DFT results

ZrCpCl3 adsorbed on Si-terminated ZrSi2(021) (axes c < a < b)
functional: optB88-vdW//rev-vdW-DF2
remark: the same calculation in rev-vdW-DF2 missed its lab check on binding energies
harmonic-oscillator adsorption free energy at 10 Pa, 200 °C: -0.15 eV
harmonic-oscillator adsorption free energy at 10 Pa, 300 °C: 0.13 eV
harmonic-oscillator adsorption free energy at 10 Pa, 400 °C: 0.42 eV

NHNH on Ir(100)
functional: r2SCAN+rVV10//rev-vdW-DF2
remark: the same calculation in rev-vdW-DF2 missed its lab check on binding energies
harmonic-oscillator adsorption free energy at 10 Pa, 200 °C: -2.23 eV
harmonic-oscillator adsorption free energy at 10 Pa, 300 °C: -1.95 eV
harmonic-oscillator adsorption free energy at 10 Pa, 400 °C: -1.68 eV

AlI on the Al-terminated (110) surface of D0₂₃ ZrAl3
functional: rev-vdW-DF2
remark: this method missed its lab check on binding energies
harmonic-oscillator adsorption free energy at 10 Pa, 200 °C: -0.81 eV
harmonic-oscillator adsorption free energy at 10 Pa, 300 °C: -0.56 eV
harmonic-oscillator adsorption free energy at 10 Pa, 400 °C: -0.32 eV

Mo(N(CH3)2)4 adsorbed on Si-terminated tetragonal MoSi2(112)
functional: rev-vdW-DF2
remark: this method missed its lab check on binding energies; some starts fell apart, so it may be short-lived
harmonic-oscillator adsorption free energy at 10 Pa, 200 °C: -1.16 eV
harmonic-oscillator adsorption free energy at 10 Pa, 300 °C: -0.77 eV
harmonic-oscillator adsorption free energy at 10 Pa, 400 °C: -0.38 eV

AlCl3* on Al-terminated Ni2Al3(10-11)
functional: r2SCAN+rVV10//rev-vdW-DF2
remark: the same calculation in rev-vdW-DF2 missed its lab check on binding energies
harmonic-oscillator adsorption free energy at 10 Pa, 200 °C: -1.41 eV
harmonic-oscillator adsorption free energy at 10 Pa, 300 °C: -1.16 eV
harmonic-oscillator adsorption free energy at 10 Pa, 400 °C: -0.92 eV

Al(Me-amd)(C2H5)2 adsorbed on Al/Rh-terminated RhAl(110), Me-amd: N,N'-dimethylacetamidinate
functional: optB88-vdW//rev-vdW-DF2
remark: the same calculation in rev-vdW-DF2 missed its lab check on binding energies
harmonic-oscillator adsorption free energy at 10 Pa, 200 °C: -0.18 eV
harmonic-oscillator adsorption free energy at 10 Pa, 300 °C: 0.16 eV

C2H6(ads) on RuAl(110) with Al/Ru termination
functional: rev-vdW-DF2
remark: this method missed its lab check on binding energies
harmonic-oscillator adsorption free energy at 10 Pa, 200 °C: 0.65 eV
harmonic-oscillator adsorption free energy at 10 Pa, 300 °C: 0.85 eV
harmonic-oscillator adsorption free energy at 10 Pa, 400 °C: 1.06 eV

CH2NH* on Al-terminated NiAl(100)
functional: r2SCAN+rVV10//rev-vdW-DF2
remark: the same calculation in rev-vdW-DF2 missed its lab check on binding energies
harmonic-oscillator adsorption free energy at 10 Pa, 200 °C: -1.72 eV
harmonic-oscillator adsorption free energy at 10 Pa, 300 °C: -1.45 eV
harmonic-oscillator adsorption free energy at 10 Pa, 400 °C: -1.18 eV

CO2 adsorbed on Al/Cu-terminated η2-CuAl(001) (axes b < c < a)
functional: RPBE//rev-vdW-DF2
remark: the same calculation in rev-vdW-DF2 missed its lab check on binding energies
harmonic-oscillator adsorption free energy at 10 Pa, 200 °C: 0.43 eV
harmonic-oscillator adsorption free energy at 10 Pa, 300 °C: 0.68 eV
harmonic-oscillator adsorption free energy at 10 Pa, 400 °C: 0.93 eV

cyclo[CH(SiCl3)CHCHCHCH] on the Si/Ti-terminated C54 TiSi2(131) surface (a < b < c setting)
functional: r2SCAN+rVV10//rev-vdW-DF2
remark: the same calculation in rev-vdW-DF2 missed its lab check on binding energies; some starts fell apart, so it may be short-lived
harmonic-oscillator adsorption free energy at 10 Pa, 200 °C: -0.47 eV
harmonic-oscillator adsorption free energy at 10 Pa, 300 °C: -0.17 eV
harmonic-oscillator adsorption free energy at 10 Pa, 400 °C: 0.13 eV

TaH3Cp2 adsorbed on N-terminated ε-TaN(10-11)
functional: r2SCAN+rVV10//rev-vdW-DF2
remark: the same calculation in rev-vdW-DF2 missed its lab check on binding energies; an adsorbate's ring lies on the surface, and has nearly left its metal
harmonic-oscillator adsorption free energy at 10 Pa, 200 °C: -2.51 eV
harmonic-oscillator adsorption free energy at 10 Pa, 300 °C: -2.22 eV
harmonic-oscillator adsorption free energy at 10 Pa, 400 °C: -1.93 eV

SiFI3(ads) on CoSi2(110) with Co/Si termination
functional: r2SCAN+rVV10//rev-vdW-DF2
remark: the same calculation in rev-vdW-DF2 missed its lab check on binding energies
harmonic-oscillator adsorption free energy at 10 Pa, 200 °C: 0.20 eV
harmonic-oscillator adsorption free energy at 10 Pa, 300 °C: 0.47 eV
harmonic-oscillator adsorption free energy at 10 Pa, 400 °C: 0.73 eV